Simulation summary

PBE0-D4//rev-vdW-DF2 run on solid Ti(C5H10NO2)4 (C5H10NO2 has SMILES CCN(CC)C(=O)[O-]), molecular crystal, space group P21/c, 4 formula units per primitive cell, an ordered model of a disordered crystal (remark: the same calculation in rev-vdW-DF2 missed its lab check on differences between like compounds; a free molecule wasn't fully relaxed) finished: static sublimation energy (no vibrations) = 171.4 kJ/mol, sublimation enthalpy at 298 K (estimated as the static energy minus 2RT) = 166.4 kJ/mol, D4 dispersion part of the static sublimation energy = 174.8 kJ/mol